Calculated properties

At the DFT-LDA level, β-trisilicon tetranitride(0001) (slab thickness = 7.3 Å) shows an ionization potential (IP) of 6.1 eV.
According to DFT (PBE), N substituting for Si (site 3 of 3) in orthorhombic BaSi2 in Pnma (1 in 16) (remark: doubtful) has a cell spin magnetic moment of 0.124 Bohr magnetons and a maximum local spin moment of 0.005 Bohr magnetons.
According to DFT (PBE), InGaScAlO6 in Cm, no. 8 has a volume per atom of 12 Å³ per atom.
At the PET-OMAD-S (machine-learned potential) level, TiHfCN in P4mm shows a Hill-averaged shear modulus GH of 175.6 GPa, a polycrystalline Young's modulus (Hill) of 426.1 GPa, an elastic constant C11 of 486.4 GPa, an elastic constant C12 of 171.6 GPa, an elastic constant C13 of 94.30 GPa and an elastic constant C33 of 535.1 GPa.
According to DFT (PBEsol), 2H-zinc monosulfide(10-10) (slab thickness = 13.3 Å) has an electron affinity (EA) of 4.0 eV. Experiment gives ZnS (cubic, F-43m) an electron affinity of 3.9 eV (298 K).
According to DFT (PBEsol), a film with its surfaces parallel to the (110) planes of tantalum(IV) carbide (t ≈ 8 Å, outermost Ta atoms replaced with Hf) (remark: doubtful) has a density of states within about 0.2 eV of the Fermi energy of 0.438 states/eV per atom.
At the r2SCAN meta-GGA level, an oxygen atom occupying a nitrogen lattice site (O_N) (site 3 of 4) in Ta5NbN6 in Pmm2, no. 25 (1 of 12 replaced) shows a unit-cell edge length a of 2.941 angstrom, a lattice constant b of 8.681 angstrom, a c of 5.095 angstrom, a mean distance between the dopant and its 6 nearest neighbours of 2.253 angstrom and a per-atom volume change ΔV/V0 of 0.172 %.
At the HSE06@PBE level, GeSiO4 in Pmn21, no. 31 shows a calculated largest energy gap near the Fermi level of 4.894 eV and a calculated gap between the highest occupied and lowest unoccupied levels of 4.894 eV.
According to PET-OMat-S (machine-learned potential), wurtzite aluminium nitride(10-10) (slab thickness = 5.4 Å) has a specific surface energy of 2.0 J/m^2.
At the DFT (PBEsol) level, HfMoN2(1 0 0) in Pnnm, no. 58 (slab thickness = 7.5 Å) shows a calculated band-gap energy of 0.0 eV.
At the PET-OMAD-S+D3(BJ) (machine-learned potential) level, a nanosheet of InGaSe2 in R3m, no. 160 (3-layer stack) shows a cleaving energy of 0.5 J/m^2.
According to PW91, FeCoPtNi9 in P3m1 has a magnetic moment per atom of 0.9 Bohr magnetons per atom.